DFT results

bare (100)-oriented TiN relative to amorphous Si3N4 with surface group densities of 4.3 nm⁻² for NH2 and 4.3 nm⁻² for NH, initial uptake of tricarbonyl(trimethylenemethane)ruthenium after the inhibitor trimethoxy(propyl)silane (100 Pa; a full layer wherever it stays), precursor supplied at 10 Pa / transition-state theory on r2SCAN+rVV10 (no better than guessing on published processes) (remark: this method missed its lab check on sticking probabilities; first steps on ideal surfaces, not a film's selectivity; one patch of a glass that a learned potential made; the limits are for a further step that takes 1 s or no time; the slab has a lower form; this approach missed its lab check on selectivity) / lower limit of log10 of the uptake rate on TiN(100) over that on Si3N4 (150 °C) -10.4 / lower limit of log10 of the uptake rate on TiN(100) over that on Si3N4 (250 °C) 5.3 / lower limit of log10 of the uptake rate on TiN(100) over that on Si3N4 (350 °C) 2.3 / upper limit of log10 of the uptake rate on TiN(100) over that on Si3N4 (150 °C) 6.5 / upper limit of log10 of the uptake rate on TiN(100) over that on Si3N4 (250 °C) 13.8 / upper limit of log10 of the uptake rate on TiN(100) over that on Si3N4 (350 °C) 12.1